Calculated properties

1. amorphous indium gallium zinc oxide with an atomic ratio of In:Ga:Zn = 2:1:1, Ga atom (bonded to 4 O; 3.66 Å from the defect) at an O vacancy holding one H (charge +1; as H on metal; the missing O was bonded to 1 In, 1 Ga and 1 Zn; nearest metals Zn at 1.7 Å, In at 2.1 Å, Ga at 2.5 Å, Ga at 3.0 Å and Zn at 3.6 Å): r²SCAN (remark: such values missed their lab check; a learned potential made the glass; includes a lasting rearrangement of the glass) ⁷¹Ga quadrupolar coupling constant C_Q -18.5 MHz, asymmetry parameter of the nuclear quadrupole interaction 0.88
2. AlMe3 adsorbed on Si(100)-(2×1), with one H on each dimer atom, coverage 0.85 per nm², intact: RPBE-D3//r2SCAN+rVV10 (remark: not checked against measurements) adsorption energy with respect to half a free trimethylaluminum dimer -0.03 eV
3. bromellite (beryllia), Sb_Be defect: r2SCAN with HSE06 band edges highest stable charge state 3 e, q_min (lowest stable charge state) -5 e
4. single-silanol-terminated (101) surface of α-cristobalite SiO2 with a hydroxyl density of 4.9 nm⁻², etch step (*O)3SnF + HF(g) → (*O)2SnF2···*OH (HF adding across the Sn-O back bond; Sn in place of the reacting Si atom), simulation box with 1.63 nm² in-plane area: RPBE//r2SCAN+rVV10 (remark: r2SCAN+rVV10 missed its lab check on barriers) transition-state energy relative to the separated reactants 0.05 eV, reverse activation barrier 0.44 eV
5. reaction Ru(cymene)(chd)* → Ru(cyclo[CH2CHCHCHCHCH])(cymene)* + H* on Ru(0001) precovered with 5.7 NH per nm², 1.59 nm² cell, chd: 1,3-cyclohexadiene, cymene: p-cymene: harmonic transition-state theory on RPBE//rev-vdW-DF2 (remark: may be too fast, as any rise to the separated fragments isn't counted; the reactant is unbound in this method, so this means little) log10(k_1/s⁻¹), forward step, T = 200 °C -0.9, log10(k_1/s⁻¹), forward step, T = 300 °C 1.3, log10(k_1/s⁻¹), forward step, T = 400 °C 2.9
6. amorphous indium gallium zinc oxide with an atomic ratio of In:Ga:Zn = 4:1:1, O atom (bonded to 2 In and 1 Ga; 2.61 Å from the defect) at an O vacancy holding two H (charge 0; as two H on metals; the missing O was bonded to 3 In and 1 Ga; nearest metals In at 2.2 Å, In at 2.2 Å, In at 2.2 Å, Ga at 2.3 Å and In at 3.1 Å): r²SCAN (remark: not checked against measurements; a learned potential made the glass; with the core hole its sign may differ) initial-state ΔBE(O 1s) vs. the O mean in the defect-free film -0.17 eV, initial-state O 1s core-level shift (CLS) from the same atom's binding energy in the pristine structure 0.02 eV
7. clean (110) facet of Mo, reaction Mo(CO)6 → Mo(CO)5* + CO* at a full inhibitor layer of pivalic acid (bound by tBuCOOH → C5H9O* + O* + ½ H2; 2.6 per nm²), less one molecule per cell,, 1.54 nm² of surface per supercell: optB88-vdW//r2SCAN+rVV10 (remark: not checked against measurements) transition-state energy relative to the separated reactants -2.43 eV, change in transition-state energy on inhibition, inhibited minus uninhibited, most favourable site on each surface 1.88 eV, ΔE_rxn (separated reactants → adsorbed products) -3.29 eV
8. CH2N adsorbed on Al-terminated θ-CuAl2(001): r2SCAN+rVV10//rev-vdW-DF2 (remark: the same calculation in rev-vdW-DF2 missed its lab check) ΔE_form with CH4, NH3 and H2 gases as the energy reference 0.64 eV